Computed values

| formula | space group | theory | result |
|---|---|---|---|
| CaRuO4 | I4_1/amd, tetragonal | r2SCAN | rms displacement along one axis at 298 K (Ca) 0.104 Å; rms displacement along one axis at 298 K (Ru) 0.096 Å; rms displacement along one axis at 298 K (O) 0.133 Å |
| M'-thulium tantalate | - | r2SCAN | rms displacement along one axis at 298 K (Tm) 0.062 Å; rms displacement along one axis at 298 K (Ta) 0.055 Å; rms displacement along one axis at 298 K (O) 0.075 Å |
| LiTi3S6 | P-3m1 | r²SCAN+rVV10 | rms displacement along one axis at 298 K (Li) 0.136 Å; rms displacement along one axis at 298 K (Ti) 0.099 Å; rms displacement along one axis at 298 K (S) 0.086 Å |
| ZnCo(PO4)(OH) | P-1 | r²SCAN+U | rms displacement along one axis at 298 K (Zn) 0.100 Å; rms displacement along one axis at 298 K (Co) 0.087 Å; rms displacement along one axis at 298 K (H) 0.162 Å; rms displacement along one axis at 298 K (P) 0.078 Å; rms displacement along one axis at 298 K (O) 0.102 Å |
| Ca3Ga3SbSi2O14 | P321, trigonal | r2SCAN | rms displacement along one axis at 298 K (Ca) 0.125 Å; rms displacement along one axis at 298 K (Ga) 0.080 Å; rms displacement along one axis at 298 K (Sb) 0.069 Å; rms displacement along one axis at 298 K (Si) 0.080 Å; rms displacement along one axis at 298 K (O) 0.108 Å |
| AlNbO4 | Pbcn | r2SCAN | rms displacement along one axis at 298 K (Al) 0.060 Å; rms displacement along one axis at 298 K (Nb) 0.056 Å; rms displacement along one axis at 298 K (O) 0.065 Å |
| Li4Be3(PO4)3Cl | P-43n, cubic | r2SCAN | rms displacement along one axis at 298 K (Li) 0.113 Å; rms displacement along one axis at 298 K (Be) 0.078 Å; rms displacement along one axis at 298 K (P) 0.065 Å; rms displacement along one axis at 298 K (O) 0.083 Å; rms displacement along one axis at 298 K (Cl) 0.120 Å |
| Mn(SCN)2 | C2/m | r²SCAN+rVV10 | rms displacement along one axis at 298 K (Mn) 0.150 Å; rms displacement along one axis at 298 K (C) 0.134 Å; rms displacement along one axis at 298 K (N) 0.152 Å; rms displacement along one axis at 298 K (S) 0.139 Å |
| LaCo2As2 | I4/mmm, tetragonal | r2SCAN | rms displacement along one axis at 298 K (La) 0.077 Å; rms displacement along one axis at 298 K (Co) 0.084 Å; rms displacement along one axis at 298 K (As) 0.078 Å |
| BaSm2ZnO5 | Pnma | r2SCAN | rms displacement along one axis at 298 K (Ba) 0.095 Å; rms displacement along one axis at 298 K (Sm) 0.064 Å; rms displacement along one axis at 298 K (Zn) 0.075 Å; rms displacement along one axis at 298 K (O) 0.091 Å |
| CsBe4(BO3)3 | Pnma, orthorhombic | r2SCAN | rms displacement along one axis at 298 K (Cs) 0.118 Å; rms displacement along one axis at 298 K (Be) 0.076 Å; rms displacement along one axis at 298 K (B) 0.072 Å; rms displacement along one axis at 298 K (O) 0.082 Å |
| YScO2Te | P2_1/m, monoclinic | r2SCAN | rms displacement along one axis at 298 K (Y) 0.074 Å; rms displacement along one axis at 298 K (Sc) 0.079 Å; rms displacement along one axis at 298 K (O) 0.081 Å; rms displacement along one axis at 298 K (Te) 0.091 Å |
| ZnBe2S3 | Fdd2, orthorhombic | r2SCAN | rms displacement along one axis at 298 K (Zn) 0.089 Å; rms displacement along one axis at 298 K (Be) 0.089 Å; rms displacement along one axis at 298 K (S) 0.076 Å |
| BiCuO3 | P21/c | r2SCAN | rms displacement along one axis at 298 K (Bi) 0.091 Å; rms displacement along one axis at 298 K (Cu) 0.087 Å; rms displacement along one axis at 298 K (O) 0.101 Å |
| Zn3P2S8 | P-4n2, tetragonal | r2SCAN | rms displacement along one axis at 298 K (Zn) 0.114 Å; rms displacement along one axis at 298 K (P) 0.093 Å; rms displacement along one axis at 298 K (S) 0.111 Å |
| BaSrTe2 | R-3m | r²SCAN+rVV10 | rms displacement along one axis at 298 K (Ba) 0.111 Å; rms displacement along one axis at 298 K (Sr) 0.113 Å; rms displacement along one axis at 298 K (Te) 0.110 Å |
| Sr2AuN | R-3m, rhombohedral | r2SCAN | rms displacement along one axis at 298 K (Sr) 0.113 Å; rms displacement along one axis at 298 K (Au) 0.230 Å; rms displacement along one axis at 298 K (N) 0.111 Å |
| LiYSe2 | R-3m, rhombohedral | r2SCAN | rms displacement along one axis at 298 K (Li) 0.203 Å; rms displacement along one axis at 298 K (Y) 0.094 Å; rms displacement along one axis at 298 K (Se) 0.095 Å |
| Sr3Al2TiO9 | P-3m1 | r2SCAN | rms displacement along one axis at 298 K (Sr) 0.075 Å; rms displacement along one axis at 298 K (Al) 0.060 Å; rms displacement along one axis at 298 K (Ti) 0.066 Å; rms displacement along one axis at 298 K (O) 0.077 Å |
| NaAg3O2 | Ibam, orthorhombic | r2SCAN | rms displacement along one axis at 298 K (Na) 0.120 Å; rms displacement along one axis at 298 K (Ag) 0.132 Å; rms displacement along one axis at 298 K (O) 0.122 Å |
| tetrapalladium sulfide | P-42_1c, tetragonal | r2SCAN | rms displacement along one axis at 298 K (Pd) 0.090 Å; rms displacement along one axis at 298 K (S) 0.087 Å |
| Ba3Si2B6O16 | P-1, triclinic | r2SCAN | rms displacement along one axis at 298 K (Ba) 0.085 Å; rms displacement along one axis at 298 K (Si) 0.066 Å; rms displacement along one axis at 298 K (B) 0.073 Å; rms displacement along one axis at 298 K (O) 0.088 Å |
| beta-lithium sulfate | P2_1/c, monoclinic | r2SCAN | rms displacement along one axis at 298 K (Li) 0.124 Å; rms displacement along one axis at 298 K (S) 0.094 Å; rms displacement along one axis at 298 K (O) 0.123 Å |
| La2NiPtO6 | P2_1/c, monoclinic | r²SCAN+U | rms displacement along one axis at 298 K (La) 0.074 Å; rms displacement along one axis at 298 K (Ni) 0.067 Å; rms displacement along one axis at 298 K (Pt) 0.054 Å; rms displacement along one axis at 298 K (O) 0.085 Å |